Simulation summary

| crystal | space group | method | remark | ΔH_mix relative to ScCo2In (P4/mmm) and ScCo2Cd (P4/mmm) [meV atom⁻¹] |
|---|---|---|---|---|
| Sc-Co-Cd-In compound Sc3Co6Cd2In | C2/m | PET-OMat-S (machine-learned potential) | doubtful: the cell and its end members may not have kept one structure | 1.931 |